DFT results

Crystal & Symmetry & System & Theory & Distance from Mg to its nearest atom (in the bulk, charge -1) [Å] & Löwdin charge of Mg (in the bulk, charge -1) [e] \\
\hline
gallium phosphide & F-43m & Mg_Ga at the P core of the 30° Shockley partial dislocation, Burgers vector 1/6⟨112⟩, line along ⟨110⟩, glide plane (111), core structure: glide set, with its core atoms paired along the line, one defect per 15.4 Å of line & r2SCAN & 2.46 & 1.44 \\